1. Eu3Cu2Se4 (P-3m1): r²SCAN energy of formation -1.5 eV per atom
2. WBiO₄ (P1̄, no. 2): r²SCAN+U volume 13 Å³ per atom